At the DFT (LDA) level, hexagonal S4TaW (P-6m2, no. 187) shows a density of states within about 0.2 eV of the Fermi level of 0.396 states/eV per atom.
According to DFT-PBEsol, HfRuNiZn (Pmmm) has a density of states within about 0.2 eV of the Fermi level of 0.199 states/eV per atom, a mean Fermi velocity of 4.458 10⁵ m/s, a shear modulus (Hill average) of 79.25 GPa, a Young's modulus (Hill average) of 208.7 GPa, a Drude plasma energy (mean over directions) of 3.007 eV and a resistivity times mean free path, ρλ (mean over directions) of 29.62 10⁻¹⁶ Ω m².
At the DFT-HSE06 level, hexagonal AgPtZn6 (P-6m2, no. 187) shows a density of states within about 0.2 eV of the Fermi level of 0.234 states/eV per atom.
At the DFT (LDA) level, rhombohedral Ag2AsNi3 (R-3m, no. 166) shows a density of states within about 0.2 eV of the Fermi level of 0.670 states/eV per atom.